Calculated properties

Within PBEsol on HSE06 geometries, a Si antisite on the C site in 4H-SiC [P6₃mc, no. 186] (4H polytype, charge +1, spin 1/2, on the quasi-cubic site of C, about C1 symmetry, nucleus: C with 4 Si at 1.85 to 1.90 Å, 3.18 Å from the atom with the most spin) is found to have a carbon-13 contact hyperfine coupling of 2.78 MHz, an anisotropic ¹³C HFC A_aniso (A∥ = A_iso + 2A_aniso) of 3.53 MHz and a Voronoi spin population of the atom of 0.031 electrons.

O on C's site in C [Fd-3m] (charge -1, spin 1/2, about Cs symmetry, nucleus: C with 4 C at 1.54 to 1.55 Å, 2.51 Å from the atom with the most spin, mean of 2 alike) was studied in r²SCAN on HSE06 geometries (remark: in a test radical the isotropic part was over 25% off the all-electron value), where its carbon-13 contact hyperfine coupling equals 18.9 MHz and its anisotropic ¹³C HFC A_aniso (A∥ = A_iso + 2A_aniso) equals 1.53 MHz.